First-principles data

When VPd [Pmma] is calculated with MS-B86bl, the near-Fermi-level density of states (DOS, window half-width ≈ 0.2 eV) is 1.169 states/eV per atom and the ⟨v$_F$⟩ is 2.993 10⁵ m/s.
When La$_2$Rh$_3$Ge [R$\bar{3}$m, #166] is calculated with MACE-MPA-0 (machine-learned potential), the elastic stiffness constant C$_{44}$ is 20.98 GPa and the Poisson's ratio (Hill) is 0.366.
We ran HSE06 hybrid DFT on YNi$_2$In [R$\bar{3}$m, #166] and found that its B$_0$ is 80 GPa.
We ran DFT (PBEsol) on Zn$_2$Si$_2$P$_2$SbAs [C2, #5] and found that its speed of sound (longitudinal, polycrystalline) is 5.585 km s⁻¹, its aggregate shear-wave velocity V$_S$ is 3.198 km s⁻¹ and its Debye temperature from elastic constants is 382.1 K.
We ran DFT (PBEsol) on HfIrCu [Cmcm] (+1.6% biaxial strain in the (010) plane) and found that its wavenumber of the lowest-lying optical phonon at the Brillouin zone centre (negative if imaginary) is 82.53 1/cm.
When Zr2TiRh [P4/mmm] is calculated with HSE06 hybrid DFT, the atomic volume is 18.7 Å^3/atom.
When ScSF [Pnma, #62] is calculated with DFT (PBEsol), the wavenumber of the lowest-lying optical phonon at the Brillouin zone centre (negative if imaginary) is 85.62 1/cm, the mean κ$_{lat}$ (T = 300 K) is 5.675 W/(m·K) and the average lattice thermal conductivity of the isotopically pure crystal at 300 K is 5.683 W/(m·K).
When Nb$_5$Mo [Cmmm, #65] is calculated with HSE12+SOC, the atomic volume is 17.4 Å^3/atom.
We ran r2SCAN-L on In$_3$Sn$_2$PbSb$_3$ [R3, #146] and found that its near-Fermi-level density of states (DOS, window half-width ≈ 0.4 eV) is 0.391 states/eV per atom and its enthalpy of mixing ΔH$_{mix}$ from the P3m1 end members InSnSb and InPbSb is 3.792 meV per atom.
We ran DFT (PBEsol) on Cu$_2$ZnGeSe$_2$Te$_2$ [Fmm2, #42] and found that its B$_0$ is 62 GPa.
When Na3BiS4 [I-42m] (on the lattice of Ag3BiS4) is calculated with r2SCAN meta-GGA (remark: without LO-TO splitting), the highest Γ-point phonon frequency is 364 1/cm.
We ran MACE-MPA-0 (machine-learned potential) on CGeSi6 [Cm] (remark: without LO-TO splitting) and found that its highest Γ-point phonon frequency is 534 1/cm.
When Mn3HgTe4 [R3m] is calculated with r2SCAN meta-GGA (remark: not the ground state), the calculated band gap is 0.48 eV.
When GaAsO$_4$ [Cmmm, #65] is calculated with DFT-LDA, the conduction-band effective mass is 0.21 m0.
We ran vdW-DF3-opt2 on CdSn2Te2Se [C2] and found that its near-Fermi-level density of states (DOS, window half-width ≈ 0.4 eV) is 0.204 states/eV per atom.
When Al$_2$In$_2$PAsSb$_2$ [Cm, #8] is calculated with HSE06 hybrid DFT, the calculated smallest valence-to-conduction band gap at the same k-point is 0.422 eV.